First-principles data

Ga$_{0.5}$In$_{0.5}$As–AlSb$_{0.875}$As$_{0.125}$ heterointerface on a (001) InP substrate; HSE06 + spin-orbit coupling; barrier height for electrons going from the first layer to the second layer 0.863 eV; barrier height for holes going from the first layer to the second layer -0.338 eV; calculated E$_{g}$(first layer) 0.652 eV; calculated E$_{g}$(second layer) 1.18 eV
NaF (100) (Fm$\bar{3}$m)/CdSe (100) (F$\bar{4}$3m) junction, fit 2; r2SCAN+rVV10 with HSE06 band edges; barrier height for holes going from the film to the substrate -3.60 eV; barrier height for electrons going from the substrate to the film 3.85 eV
film of NiGe (001) (Pnma) on ZnS (100) (F$\bar{4}$3m); r2SCAN+rVV10 with HSE06 band edges (remark: this method failed a lab check: a barrier's change between two metals on one substrate); n-type Schottky barrier 1.48 eV; p-type Schottky barrier 1.92 eV
GaSb$_{0.9375}$As$_{0.0625}$–In$_{0.4375}$Al$_{0.5625}$As$_{0.5}$Sb$_{0.5}$ heterointerface on a (001) GaSb substrate; HSE06 + spin-orbit coupling; barrier height for electrons going from the first layer to the second layer 0.124 eV; barrier height for holes going from the first layer to the second layer 0.493 eV; calculated E$_{g}$(first layer) 0.500 eV; calculated E$_{g}$(second layer) 1.12 eV
amorphous Si$_{0.7}$B$_{0.3}$O$_{1.85}$/GaN gate stack; r2SCAN with hybrid band edges (remark: a learned potential made the glass; this method failed a lab check: barrier for electrons); electron barrier height 4.29 eV
KCl (100) (Fm$\bar{3}$m)/PbTiO$_{3}$ (100) (Pm$\bar{3}$m); r2SCAN+rVV10; work per unit area to separate the interface into two free surfaces 0.389 J m⁻²; shortest distance across the interface 2.69 Å; interfacial dipole energy -0.638 eV
P63mc ZnO(10-10) on C2/m AlNbO4(001); r2SCAN+rVV10 with HSE06 band edges; barrier height for holes going from the film to the substrate 1.19 eV; barrier height for electrons going from the substrate to the film -1.40 eV
ML GeS on a TiN (110) electrode; r2SCAN+rVV10 (remark: the sheet didn't stay whole); unrelaxed interfacial cleavage energy 3.04 J m⁻²; monolayer–substrate separation 2.06 Å; work function Φ of the contact 3.06 eV; sheet-induced vacuum level shift 1.50 eV
NaSbO$_{3}$–PbGeO$_{3}$ heterointerface on a (001) CaTiO$_{3}$ substrate; a dielectric-dependent hybrid + spin-orbit coupling; barrier height for holes going from the first layer to the second layer -1.87 eV; calculated E$_{g}$(first layer) 3.93 eV; calculated E$_{g}$(second layer) 0.847 eV
P42/mnm RuO2(101) on Pnma NiGe(011); r2SCAN+rVV10; work per unit area to separate the interface into two free surfaces 1.56 J m⁻²; shortest distance across the interface 1.81 Å; V$_{CPD}$ 0.556 eV
MgSiN$_{2}$ (100) (Pna2$_{1}$)/Ge (100) (Fd$\bar{3}$m) junction; r2SCAN+rVV10 with HSE06 band edges; barrier height for holes going from the film to the substrate -2.10 eV; barrier height for electrons going from the substrate to the film 2.82 eV
F-43m CdTe(100) on I4/mcm KInTe2(211); r2SCAN+rVV10 with HSE06 band edges; barrier height for holes going from the film to the substrate 0.847 eV; barrier height for electrons going from the substrate to the film 0.528 eV
Pnma Cr3C(001) on I4/mmm NbPd3(001); r2SCAN+rVV10; work per unit area to separate the interface into two free surfaces 5.27 J m⁻²; shortest distance across the interface 2.39 Å; V$_{CPD}$ -0.313 eV
Im-3m Fe(100) on Pnma SrHfO3(010); r2SCAN+rVV10; shortest distance across the interface 1.96 Å; interfacial dipole energy 0.610 eV
ML WSi$_{2}$N$_{4}$ on an Au (111) electrode; r2SCAN+rVV10; unrelaxed interfacial cleavage energy 0.490 J m⁻²; monolayer–substrate separation 3.18 Å; work function Φ of the contact 5.31 eV; sheet-induced vacuum level shift -1.01 eV
(11$\bar{1}$)-oriented intermetallic NbW$_{9}$ surface in P$\bar{1}$; r²SCAN; WF 4.1 eV